DFT results

Within LAK on r2SCAN geometries, an O atom (bonded to 2 Ga and 1 Zn at 1.83 to 1.94 Å) in InGaZnO$_4$ in the amorphous state (defect-free, quenched sample 4) (remark: such values missed their lab check; a learned potential made the glass) is found to have a C_Q(¹⁷O) of 5.67 MHz.